compound  symmetry  system  method  remark  work function [eV]
monoclinic Ru5Rh  #12  (100) face, film thickness 4.7 Å  DFT-LDA  -  4.70
tetragonal Rh3Ga  #139  (100) face, film thickness 7.7 Å  DFT (PBEsol)  -  4.94
tetragonal Hf2NbGa  #123  (110) face, film thickness 9.7 Å  BEEF-vdW  -  4.51
hexagonal La2RuIr3  #194  (10-10) face, film thickness 9.4 Å  DFT (PBEsol)  -  2.87
tetragonal TiNbAu  #129  (100) face, film thickness 8.3 Å  HSE06 hybrid DFT  -  3.73
tetragonal MoCu5  #123  (110) face, film thickness 3.6 Å  DFT (PBEsol)  -  4.66
Pt5PdCu4  P4/mmm  (101) surface, 10.8 Å film  HSE06 hybrid DFT  -  4.95
NiAs-type ScTe  P63/mmc  (11-20) surface, 18.2 Å film  WC  -  3.45
trigonal PtNi2Cu3  #156  (11-20) face, film thickness 5.2 Å  HSE06 hybrid DFT  doubtful  4.33
ScFe6Ge6  P6/mmm  (10-11) surface, 7.5 Å film  DFT (PBEsol)  not the ground state  4.66
tetragonal Sc5ZrRh4  #123  (110) face, film thickness 6.8 Å  DFT-LDA  -  3.56
orthorhombic ScZrZn2  #63  (010) face, film thickness 14.0 Å  r²SCAN+D3(BJ)-ATM  -  4.01